DFT results

PBEsol gives AcScTeO6 [P312] a lowest optical phonon at the zone centre (negative if imaginary) of 90.64 cm⁻¹.
MACE-MPA-0 (machine-learned potential) gives ScZr8 intermetallic [I4/mmm] a lowest optical phonon at the zone centre (negative if imaginary) of 76.66 cm⁻¹.
PBEsol gives YAuCuIn intermetallic [F-43m] a lowest optical phonon at the zone centre (negative if imaginary) of 83.57 cm⁻¹.
PBEsol predicts that the copper zinc arsenide CuZnAs [F-43m] has a lowest optical phonon at the zone centre (negative if imaginary) of 131.6 cm⁻¹.
PBEsol gives Hf4Ru3Ir [I4/mmm] a lowest optical phonon at the zone centre (negative if imaginary) of 93.19 cm⁻¹.
PBEsol predicts that CaPd4In2 intermetallic [I4/mcm] has a lowest optical phonon at the zone centre (negative if imaginary) of 56.26 cm⁻¹.
MACE-MPA-0 (machine-learned potential) gives Fe3Co2Pt4Ni intermetallic [Pmm2] a lowest optical phonon at the zone centre (negative if imaginary) of 42.60 cm⁻¹.
PET-OMAD-S (machine-learned potential) predicts that BaMgPt2Al intermetallic [I-4m2] has a lowest optical phonon at the zone centre (negative if imaginary) of 87.06 cm⁻¹.
PET-MAD-S 1.6 (machine-learned potential) predicts that the gold tin antimonide AuSn4Sb3 [Pmn21] has a lowest optical phonon at the zone centre (negative if imaginary) of 23.12 cm⁻¹.
EAM (force field) gives CoAgAl2 intermetallic [I-4m2] (remark: doubtful: it relaxed to a cell whose proportions differ from the given one's by over 8%) a lowest optical phonon at the zone centre (negative if imaginary) of 148.5 cm⁻¹.
MACE-MPA-0 (machine-learned potential) predicts that RuCoCu2Al6 intermetallic [P3m1] has a lowest optical phonon at the zone centre (negative if imaginary) of 92.75 cm⁻¹.
PBEsol gives Co2NiAg intermetallic [P4mm] a lowest optical phonon at the zone centre (negative if imaginary) of 109.8 cm⁻¹.
r2SCAN gives Ti5NbZn6 intermetallic [Immm] (remark: doubtful) a lowest optical phonon at the zone centre (negative if imaginary) of 109.9 cm⁻¹.
PET-OMat-S (machine-learned potential) predicts that the strontium iron rhodium arsenide SrFeRhAs2 [I-4m2] has a lowest optical phonon at the zone centre (negative if imaginary) of 94.94 cm⁻¹.
PBEsol gives Mg4PdZn2 intermetallic [R-3m] a lowest optical phonon at the zone centre (negative if imaginary) of 79.62 cm⁻¹.
PET-OMat-S+D3(BJ) (machine-learned potential) predicts that BiSb3S2Te4 [Pm] has a lowest optical phonon at the zone centre (negative if imaginary) of 39.35 cm⁻¹.
PET-OMat-S+D3(BJ) (machine-learned potential) gives SrCdAsI [R-3m] a lowest optical phonon at the zone centre (negative if imaginary) of 27.09 cm⁻¹.
PET-OMAD-S (machine-learned potential) gives Pd2In intermetallic [C2/m] a lowest optical phonon at the zone centre (negative if imaginary) of 89.47 cm⁻¹.
PET-MAD-S 1.6 (machine-learned potential) gives Cs2SiH6 [Fm-3m] a lowest optical phonon at the zone centre (negative if imaginary) of 69.23 cm⁻¹.
PBEsol predicts that ordered In0.8Al0.2P0.4Sb0.6 [Cm] has a lowest optical phonon at the zone centre (negative if imaginary) of 34.34 cm⁻¹.
MACE-MPA-0 (machine-learned potential) predicts that the magnesium lanthanum copper phosphide MgLaCuP2 [P3m1] has a lowest optical phonon at the zone centre (negative if imaginary) of 99.09 cm⁻¹.
PBEsol gives Ca6IrAg5 intermetallic [Cmmm] a lowest optical phonon at the zone centre (negative if imaginary) of 26.61 cm⁻¹.
PET-OMAD-S (machine-learned potential) predicts that ordered Ba0.5Sr0.5Se0.5Te0.5 [R3m] has a lowest optical phonon at the zone centre (negative if imaginary) of 82.09 cm⁻¹.
SevenNet-l3i5 (machine-learned potential) gives Rh4Co [C2/m] a lowest optical phonon at the zone centre (negative if imaginary) of 113.3 cm⁻¹.
PET-MAD-S 1.6 (machine-learned potential) predicts that Mg3Ir2Cu intermetallic [Cmmm] has a lowest optical phonon at the zone centre (negative if imaginary) of 59.58 cm⁻¹.
rVV10 gives Sn2PtS4Se2 [Cm] (remark: doubtful: it relaxed to a cell whose proportions differ from the given one's by over 8%) a lowest optical phonon at the zone centre (negative if imaginary) of 55.00 cm⁻¹.
rVV10 gives the chromium gallium selenide CrGaSe3 [Cmc21] a lowest optical phonon at the zone centre (negative if imaginary) of 48.08 cm⁻¹.
rVV10 gives the niobium vanadium sulfide NbVS5 [P21/m] a lowest optical phonon at the zone centre (negative if imaginary) of 83.98 cm⁻¹.
PBEsol gives InSn3 [I4/mmm] a lowest optical phonon at the zone centre (negative if imaginary) of 50.99 cm⁻¹.
PBEsol predicts that PtCuAl4 [C2/m] has a lowest optical phonon at the zone centre (negative if imaginary) of 77.50 cm⁻¹.
MEAM (force field) predicts that Mn5Ni intermetallic [P-62m] has a lowest optical phonon at the zone centre (negative if imaginary) of 127.7 cm⁻¹.
PBEsol gives VFe2Pt3 intermetallic [P4/mmm] a lowest optical phonon at the zone centre (negative if imaginary) of 67.71 cm⁻¹.